Computed values

The band of the rock of SiH3 bonded to Ge (2 modes per cell) at the reacting site after the step SiH4(g) → SiH3* + H* (at two bonded surface atoms (bare Ge and bare Ge)) on H-terminated Si(110) (apart from the reaction site) (simulation cell of 1.3 nm²) was studied in PBEsol (remark: not checked against measurements; the product may have lower forms), where its integrated IR absorption intensity per cell, polarised along the surface normal equals 1.2 km/mol.
gaseous ZrMe3⁻ (singlet, anion of: trimethylzirconium) was studied in ωB97X-D3(BJ), where its charge on the Zr atom from Hirshfeld population analysis (HPA) equals 0.12 e and its charge per CH3 ligand (Hirshfeld) equals -0.37 e.
Within PBEsol, wurtzite AlN with 12.5% Be and 12.5% Zr on the cation sublattice (zero external stress, random alloy modelled by one Al36Be6Zr6N48 SQS, no domain walls) (remark: not checked against measurements; linear only in small strains) is found to have an e31 of -0.79 C/m², an e15 of -0.26 C/m² and an effective piezoelectric stress coefficient e31,f of a clamped film of -1.93 C/m².
Within PBEsol on rescaled r2SCAN geometries, one oxygen atom introduced into the amorphous W4N structure (highest transition state along the easiest infinite diffusion path in a single cell, W neighbor distances 1.91/1.99/2.04 Å, no ZPVE) (remark: not checked against measurements; for H in metallic glasses such barriers are mostly above the measured ones; a learned potential made the glass) is found to have a per-atom permeation barrier with respect to gaseous triplet O2 of -0.53 eV and a diffusion barrier of 2.40 eV.
The band of the symmetric C-H stretch of CH3 bonded to Si (3 modes per cell) at the reacting site after the step Si-H* + SiMe3(NMe2) → Si-SiMe3* + HNMe2 on Si0.5Ge0.5(100)-(2×1), with one H on each dimer atom (1.2 nm² cell) was studied in r2SCAN+rVV10 (remark: one random arrangement of the alloy; the product may have lower forms), where its mean harmonic wavenumber weighted by IR intensity equals 3007 1/cm, its band position with Morse anharmonic correction equals 2878 1/cm and its harmonic wavenumber with deuterium substituted for hydrogen equals 2160 1/cm.
scission of surface-bound CH3NH2 into surface-bound CH3 and NH2 on the N/Ti termination of TiN(100) was studied in harmonic transition-state theory on optB88-vdW//rev-vdW-DF2 (remark: the same calculation in rev-vdW-DF2 missed its lab check on barriers), where its log10 k_fwd (s⁻¹) at 200 °C equals -5.8, its log10 k_fwd (s⁻¹) at 300 °C equals -2.4, its log10 k_fwd (s⁻¹) at 400 °C equals 0.0, its log10 k_b (s⁻¹ per site, unit coverages) at 300 °C equals -4.1 and its log10 of the reactive uptake coefficient per gas-surface collision at T = 300 °C equals -10.2.
gaseous RhF5 was studied in PBE0-D3(BJ), where its dipole moment μ equals 1.08 D, its HOMO energy (E_HOMO) equals -10.41 eV, its calculated ΔE_HOMO-LUMO equals 3.10 eV, its E_ZPE equals 30.3 kJ/mol and its standard molar entropy at 298 K equals 358 J/(mol K).
Interstitial O in Ni3Al (Pm-3m) (most stable site, O next to 4 Ni and 2 Al, O taken from O2 gas) was studied in RPBE on rescaled r2SCAN geometries (remark: not checked against measurements; run without spin, though r2SCAN would give the crystal moments), where its solution energy E_sol excluding zero-point energy equals 0.02 eV and its zero-point-corrected dissolution energy (zero-point term from r²SCAN) equals 0.06 eV.
PdAl (P213) was studied in RPBE (remark: not checked against measurements), where its EPC constant λ equals 0.217, its transport electron-phonon coupling constant λ_tr equals 0.220 and its logarithmic average phonon frequency ω_log equals 19.6 meV.
the gas-phase oxidative addition IrCp(CO) + NH3 → IrH(NH2)Cp(CO) was studied in PW6B95-D3(BJ)//ωB97X-D3(BJ) (remark: the same calculation in ωB97M-V missed its lab check on transition metals' reaction enthalpies; strong spin-orbit coupling is left out), where its reaction enthalpy ΔH_r (298 K) equals -124.1 kJ/mol.
Within RPBE//r2SCAN+rVV10, the reaction Sr* + 2 F* + Al(CH3)3(g) → Sr vacancy + SrF(CH3)(g) + AlF(CH3)2(g) at a top Sr atom (originally bonded to 7 F) on (111) SrF2 (cell area 1.29 nm²) (remark: r2SCAN+rVV10 missed its lab check on which materials etch) is found to have a net reaction energy per atom removed of 5.65 eV.
the aqueous cleavage of the Si-Si bond of SiH(OH)-SiH2 in the ring SiH(OH)(SiH2)3 (a cluster model of amorphous silicon) by OH⁻ (associative attack at 1 molar etchant, with 3 more water molecules included explicitly) was studied in ωB97M-V/SMD//B3LYP-D4 (remark: this method missed its lab check), where its electronic energy ΔE of the prereaction complex referenced to the free reactants equals -77.6 kJ/mol, its ΔE_elec of TS1 (Si-O formation) vs. separated reactants equals -41.9 kJ/mol, its E_el(INT1, adduct) − E_el(separated reactants) equals -86.2 kJ/mol, its electronic energy of the second transition state (Si–Si bond breaking) with respect to the isolated reactants equals -78.3 kJ/mol, its electronic energy of the second intermediate (bond cleaved, new group on the central atom) relative to the separated reactants equals -136.0 kJ/mol and its E_rel of TS3 (2 H transfers, electronic energy, zero at isolated reactants) equals -98.5 kJ/mol.
an isolated pair of neutral Cd and Tl atoms (lowest electronic state found, relative to the separate atoms) was studied in scalar-relativistic Hartree-Fock (remark: not checked against measurements), where its V(r = 0.4 Å) equals 8544.8 eV, its V(r = 0.45 Å) equals 5973.1 eV, its V(r = 0.5 Å) equals 4322.3 eV, its V(r = 0.6 Å) equals 2428.4 eV, its V(r = 0.7 Å) equals 1410.9 eV and its V(r = 0.8 Å) equals 842.2 eV.
Within r2SCAN+rVV10, Mn single atom on pristine 1H-phase MoTe2 monolayer, free-standing (remark: not checked against measurements) is found to have an activation energy for penetration of the sheet from its lowest-energy site of 2.61 eV.
Within r2SCAN with spin–orbit coupling + Boltzmann transport with a constant mean free path, CuHfSi2 (P4/nmm, #129) (DFT-r2SCAN optimised crystal structure) (remark: not checked against measurements) is found to have a transverse orbital magnetoresistance ratio averaged over three axes for field times mean free path of 100 T nm of 2.3 %, a transverse orbital magnetoresistance ratio averaged over three axes for field times mean free path of 1000 T nm of 59 %, an orbital Δρ/ρ (B ∥ I, three-axis average, Bℓ = 100 T nm) of 1.1 % and an orbital Δρ/ρ (B ∥ I, three-axis average, Bℓ = 1000 T nm) of 18 %.
An O atom (bonded to 2 In and 2 Zn; 3.97 Å from the defect) at an O vacancy (charge +2; the missing O was bonded to 2 In and 1 Ga; nearest metals In at 2.0 Å, In at 2.2 Å, Ga at 2.3 Å, In at 3.6 Å and Zn at 3.8 Å) in a-In–Ga–Zn–O with cation ratio In:Ga:Zn = 10:1:1 was studied in HSE06 on r2SCAN geometries (remark: such values missed their lab check; a learned potential made the glass; includes a lasting rearrangement of the glass), where its ¹⁷O QCC (C_Q) equals 2.48 MHz.
Within HSE06, a Fe-for-Si substitution in 4H-CSi (4H polytype, charge -1, spin 5/2, on the hexagonal site of Si, about C3v symmetry, nucleus: Si with 4 C at 1.85 to 1.89 Å, 3.09 Å from the atom with the most spin, mean of 3 alike) (remark: the isotropic part lacks core polarization) is found to have a ²⁹Si principal hyperfine coupling constant (smallest in magnitude) of -3.42 MHz, a ²⁹Si principal hyperfine coupling constant (intermediate in magnitude) of -3.70 MHz and a ²⁹Si HF tensor principal value A_ii (largest in magnitude) of -5.35 MHz.
A S-for-O substitution next to an O vacancy defect in beta-Ga2O3 (at the global minimum of its migration energy profile) was studied in PBEsol (remark: not checked against measurements), where its lowest of the three principal elastic dipole components, charge +2, Fermi level pinned to the VBM (positive = lattice dilation) equals 9.8 eV, its P_2 (principal elastic dipole components ordered P_1 ≤ P_2 ≤ P_3, positive = expansive), q = +2, E_F = E_VBM equals 16.4 eV and its largest principal value of the elastic dipole tensor in charge state +2 with the Fermi level at the VBM (positive for lattice expansion) equals 23.1 eV.
a free-standing Hf0.5Zr0.5O2 slab (parent phase: monoclinic P21/c, orientation: (-101), cation layers: 8) (hafnium planes alternating with zirconium planes, each surface carrying 3 NH in place of 3 O per 35 Å² cell) was studied in one-shot HSE06 on r2SCAN+rVV10 orbitals and geometries (remark: this method missed its lab check; sensitive to the arrangement of H; the k-mesh can miss a band edge), where its IE from the bulk valence band edge (two-face mean) equals 6.20 eV.
A S-for-O substitution in bixbyite In2O3 (Ia-3, #206) (energetically preferred configuration in each charge state) was studied in HSE06 (remark: not checked against measurements), where its formation energy change ΔE_form of the defect in charge state 0 for a -1.5% hydrostatic change in cell volume equals 225 meV, its formation energy change ΔE_form of the defect in charge state 0 for a +1.5% hydrostatic change in cell volume equals -219 meV, its ΔE_f at -2% biaxial strain in the (001) plane, lowest-energy defect orientation, q = 0 equals 228 meV, its ΔE_f at +2% biaxial strain in the (001) plane, lowest-energy defect orientation, q = 0 equals -352 meV, its ΔE_form (-1% strain, uniaxial stress ∥ [110], q = 0, most stable orientation) equals 8 meV and its ΔE_form (+1% strain, uniaxial stress ∥ [110], q = 0, most stable orientation) equals -102 meV.
Within HSE06 on r2SCAN geometries, an O atom (bonded to 2 In and 1 Zn at 1.90 to 2.08 Å) in a-In–Ga–Zn–O with cation ratio In:Ga:Zn = 3:2:1 (quenched structure 1, no defects) (remark: such values missed their lab check; a learned potential made the glass) is found to have a ¹⁷O QCC (C_Q) of 4.84 MHz.
an O vacancy near the interface of the (001) face of monoclinic HfO2 on amorphous SiO2 (0.2 Å into the monoclinic HfO2 from interface 1, total charge +2, reaction: H in the O vacancy + H on a nearby anion → the vacancy + H2) was studied in r2SCAN + harmonic transition-state theory (remark: one path at one site in one model; the bonds that change differ from those named; may include a change elsewhere in the stack; more than one step, with one saddle converged; only H's modes are counted; no tunnelling; not checked against measurements), where its forward H/D kinetic isotope effect at 125 °C equals 3.0, its forward H/D kinetic isotope effect at 400 °C equals 2.0, its k_H/k_D for the reverse reaction at 125 °C equals 1.1 and its k_H/k_D for the reverse reaction at 400 °C equals 1.4.
a vacuum-separated HfO2 (100) slab containing 6 cation planes and constructed from the non-centrosymmetric orthorhombic structure (space group Pca2_1) (c as the polar axis, uptake of 1 HCl per surface in a 25 Å² cell) was studied in HSE06 on r2SCAN+rVV10 geometries (remark: this method missed its lab check; sensitive to the arrangement of H; the k-mesh can miss a band edge), where its IE from the bulk valence band edge (two-face mean) equals 9.25 eV.
Within PBE0-D3(BJ)//ωB97X-D3(BJ), the gas-phase dissociative electron attachment e⁻ + MoCpCl → MoCl⁻ + Cp (remark: not checked against measurements; a ground state's spin is unsure) is found to have a thermodynamic threshold (T = 0 K) of 2.60 eV.